{"formula": "AlB2-type MgB2", "sg": "P6/mmm", "case": "Ni substituting for Mg, 1 in 8", "xc": "PBEsol", "electronic density of states near the Fermi level (within about 0.4 eV) [states/eV per atom]": 0.236}
{"formula": "Al5BN6", "sg": "No. 189", "xc": "rVV10", "highest phonon frequency at q = 0 for the cell used in the calculation [cm^-1]": 1021}
{"formula": "zirconium nickel germanide (ZrNiGe)", "sg": "No. 186", "case": "(10-10) surface, 3.5-Å-thick slab", "xc": "PBEsol", "electronic density of states near the Fermi level (within about 0.2 eV) [states/eV per atom]": 1.577}
{"formula": "ordered Mo0.25W0.75", "sg": "No. 225", "xc": "PBEsol+DMFT", "largest long-lived d-shell local moment in the paramagnetic state [Bohr magnetons]": 0.061, "largest instantaneous d-shell magnetic moment [Bohr magnetons]": 1.712, "mass enhancement m*/m": 1.026}
{"formula": "barium lead zirconium oxide (BaPbZr2O6)", "sg": "No. 8", "xc": "LDA", "theoretical max. energy gap near E_F [eV]": 3.329, "theoretical HOMO-LUMO gap [eV]": 3.329}
{"formula": "Ni3Au2CuSn6", "sg": "P-31m", "case": "(11-20) surface, 7.0 Å film", "xc": "HSE06", "remark": "doubtful: it includes the strain energy of another functional's geometry", "surface energy σ [J/m²]": 0.98}
{"formula": "ScCo2C", "sg": "P6222", "case": "neutral Co vacancy, 36-atom cell, from the pure elements", "xc": "vdW-DF-cx", "remark": "doubtful: it includes the strain energy of another functional's geometry", "formation energy [eV]": 1.62}
{"formula": "YScCu2Ga2", "sg": "P-3m1", "case": "Al substituting for Ga, 1 in 12", "xc": "HSE06", "electronic density of states near the Fermi level (within about 0.4 eV) [states/eV per atom]": 0.368}
{"formula": "NiCaCN", "sg": "No. 129", "xc": "SCAN", "electronic density of states near the Fermi level (within about 0.4 eV) [states/eV per atom]": 0.284}
{"formula": "intermetallic Mg3Ir2Ag(110)", "sg": "No. 123", "case": "6.7-Å-thick slab", "xc": "HSE06", "electronic density of states near the Fermi level (within about 0.2 eV) [states/eV per atom]": 0.459}
{"formula": "Ag2SrSbAs", "sg": "No. 129", "xc": "LDA", "theoretical bandgap energy [eV]": 0.00}
{"formula": "ordered Cs0.5Na0.5C", "sg": "No. 57", "case": "neutral sodium vacancy (VNa), 32-atom supercell", "xc": "r²SCAN", "mean outward relaxation of the nearest neighbours around the defect [Å]": 0.200, "largest displacement of a host atom [Å]": 0.326}